Calculated properties

- GaAl2InO6 (R3): PBE bulk modulus K 191 GPa